Calculated properties

P63/mmc Nb4AlC3(0001) on P63/mmc Zr3Al3C5(0001) was studied in r²SCAN+rVV10, where its ideal work of separation equals 3.16 J/m2, its smallest cross-interface atomic separation equals 2.67 angstrom and its contact potential difference Φ(Nb<sub>4</sub>AlC<sub>3</sub>) − Φ(Zr<sub>3</sub>Al<sub>3</sub>C<sub>5</sub>) equals 1.80 eV. a hexagonal LiPd (10-11)/L12 ScRh<sub>3</sub> (111) junction was studied in r²SCAN+rVV10, where its ideal work of separation equals 2.91 J/m2, its smallest cross-interface atomic separation equals 2.43 angstrom and its contact potential difference Φ(LiPd) − Φ(ScRh<sub>3</sub>) equals -0.60 eV. Within r²SCAN+rVV10, P-6m2 MoC(10-10) on Pnma ZrGe(001) is found to have an ideal work of separation of 2.88 J/m2, a smallest cross-interface atomic separation of 2.00 angstrom and a contact potential difference Φ(MoC) − Φ(ZrGe) of 1.56 eV. P-4m2 AlInAs2(100) [zincblende (110)] on C2/m MnPS3(001) was studied in r²SCAN+rVV10, where its ideal work of separation equals 0.21 J/m2, its smallest cross-interface atomic separation equals 3.58 angstrom and its dipole-induced potential shift at the interface equals 0.12 eV. Within r²SCAN+rVV10, a tetragonal Mn<sub>2</sub>Au (103)/chalcopyrite-type ZnSnSb<sub>2</sub> (100) junction (remark: this method failed a lab check: work of separation) is found to have an ideal work of separation of 1.58 J/m2. Within r²SCAN+rVV10, Pm-3m LaSn3(110) on F-43m AlAs(110) (remark: this method failed a lab check: work of separation) is found to have an ideal work of separation of 0.99 J/m2. a cubic AlAs (110)/tetragonal InGaAs<sub>2</sub> (100) [zincblende (110)] junction, lattice match 2 was studied in r²SCAN+rVV10, where its work of separation W<sub>sep</sub> equals 1.70 J/m2, its min. cross-interface atomic distance equals 2.45 angstrom and its dipole-induced energy shift at the interface equals -0.10 eV. Within r²SCAN+rVV10, a tetragonal YSi<sub>2</sub> (001)/cubic MgRh<sub>2</sub>O<sub>4</sub> (100) junction (remark: this method failed a lab check: work of separation) is found to have an ideal work of separation of 6.14 J/m2. a Ru (0001)/scheelite-type PbWO<sub>4</sub> (101) stack was studied in r²SCAN+rVV10 (remark: this method failed a lab check: a work of adhesion's change between two substrates), where its ideal work of separation equals 1.01 J/m2, its min(W<sub>sep</sub>, 2γ_metal) equals 1.01 J/m2 and its θ<sub>c</sub> equals 134 deg. RuAl(110) on Ti2N(111) (anti-rutile structure) was studied in r²SCAN+rVV10 (remark: this method failed its lab check), where its ideal work of separation equals 3.62 J/m2, its min(W<sub>sep</sub>, 2γ_metal) equals 3.62 J/m2 and its θ<sub>c</sub> equals 70 deg. Within r²SCAN+rVV10, a cubic LaB<sub>6</sub> (111)/cubic PbSe (100) junction (remark: this method failed a lab check: work of separation) is found to have an ideal work of separation of 0.67 J/m2. Within r²SCAN+rVV10, an orthorhombic Si<sub>2</sub>N<sub>2</sub>O (110)/4H SiC (11-20) junction is found to have an ideal work of separation of 3.14 J/m2, a smallest cross-interface atomic separation of 1.77 angstrom and a dipole-induced potential shift at the interface of -0.54 eV. a rhombohedral Sb (0001)/tetragonal WO<sub>3</sub> (001) junction was studied in r²SCAN+rVV10 (remark: this method failed a lab check: work of separation), where its ideal work of separation equals 0.41 J/m2. Within r²SCAN+rVV10, a trigonal Sc<sub>2</sub>C (0001)/α-Ti<sub>3</sub>SiC<sub>2</sub> (0001) junction is found to have an ideal work of separation of 3.67 J/m2, a smallest cross-interface atomic separation of 2.77 angstrom and a contact potential difference Φ(Sc<sub>2</sub>C) − Φ(Ti<sub>3</sub>SiC<sub>2</sub>) of -1.09 eV. a half-Heusler YPtSb (100)/trirutile-type MgTa<sub>2</sub>O<sub>6</sub> (100) junction was studied in r²SCAN+rVV10, where its ideal work of separation equals 1.04 J/m2, its smallest cross-interface atomic separation equals 2.09 angstrom and its dipole-induced potential shift at the interface equals -0.94 eV. Within r²SCAN+rVV10, a W (110)/lithium niobate-type LiTaO<sub>3</sub> (10−10) stack (remark: this method failed a lab check: a work of adhesion's change between two substrates) is found to have an ideal work of separation of 1.81 J/m2, a min(W<sub>sep</sub>, 2γ_metal) of 1.81 J/m2 and a θ<sub>c</sub> of 122 deg.